First-principles data

LC-ωPBE predicts that LaCuO3 in Ama2 has a computed largest Eg near the Fermi energy of 7.601 eV and a computed HOMO-LUMO gap of 7.601 eV.